DFT results

Pt2Co5Mn3 (space group P3m1) was studied in PET-OMat-S (machine-learned potential), where its elastic constant C44 equals 89.34 GPa, its Poisson's ratio (Hill average) equals 0.267, its longitudinal speed of sound in a polycrystal equals 5.312 km/s, its transverse speed of sound in a polycrystal equals 2.996 km/s and its elastic Debye temperature equals 435.1 K. Within MACE-MPA-0 (machine-learned potential), HfTa2Fe3 (space group P4/mmm) is found to have an elastic constant C44 of 72.31 GPa, a Poisson's ratio (Hill average) of 0.314, a longitudinal speed of sound in a polycrystal of 4.538 km/s, a transverse speed of sound in a polycrystal of 2.365 km/s and an elastic Debye temperature of 322.0 K. Within rev-vdW-DF2, TiS2 (space group P63mc) is found to have an elastic constant C44 of 7.54 GPa and a Poisson's ratio (Hill average) of 0.256. Au7PdNi (space group P-31m) was studied in EAM (force field), where its elastic constant C44 equals 29.07 GPa, its Poisson's ratio (Hill average) equals 0.408, its longitudinal speed of sound in a polycrystal equals 3.476 km/s, its transverse speed of sound in a polycrystal equals 1.368 km/s and its elastic Debye temperature equals 182.7 K.